DFT results

PET-OMat-S (machine-learned potential) gives Ga3In3P5As (P3m1) (remark: without LO-TO splitting) a maximum zone-center phonon frequency (no LO-TO splitting) of 355 cm⁻¹.
rVV10 gives NbWSSe3 (P3m1) (remark: without LO-TO splitting) a maximum zone-center phonon frequency (no LO-TO splitting) of 362 cm⁻¹.
r2SCAN gives ZnPt6Mo (P4/mmm) (remark: without LO-TO splitting) a maximum zone-center phonon frequency (no LO-TO splitting) of 208 cm⁻¹.
rVV10 gives C5N4 (R3c) (at 0.5 GPa) (remark: without LO-TO splitting) a maximum zone-center phonon frequency (no LO-TO splitting) of 2287 cm⁻¹.